Calculated properties

According to r²SCAN, a Ga atom (bonded to 5 O; 2.58 Å from the defect) at an O vacancy holding two H (charge +2; as one H on metal and a hydroxyl; the missing O was bonded to 4 In; nearest metals In at 2.1 Å, In at 2.5 Å, In at 2.6 Å, In at 3.1 Å and In at 3.7 Å) in amorphous In-Ga-Zn-O (In:Ga:Zn = 3:1:1) (remark: such values missed their lab check; a learned potential made the glass) has a NQCC C_Q for Ga-71 of 24.8 MHz and a quadrupole asymmetry parameter η of 0.41.